{"compound": "θ-TaN(0001), with a full layer of NH in the places of the next N versus amorphous HfO2 with 6.7 OH per nm²", "system": "initial uptake of MoO2Cl2 with no inhibitor, precursor at 10 Pa", "method": "transition-state theory on r²SCAN+rVV10 (no better than guessing on published processes)", "remark": "this method missed its lab check on sticking probabilities; first steps on ideal surfaces, not a film's selectivity; one patch of a glass that a learned potential made; the limits are for a further step that takes 1 s or no time; this approach missed its lab check on selectivity", "lower limit of log10 of the uptake rate on NH-covered TaN over that on HfO2 (400 °C)": -5.6, "lower limit of log10 of the uptake rate on NH-covered TaN over that on HfO2 (550 °C)": -5.3, "upper limit of log10 of the uptake rate on NH-covered TaN over that on HfO2 (400 °C)": -4.2, "upper limit of log10 of the uptake rate on NH-covered TaN over that on HfO2 (550 °C)": -4.1}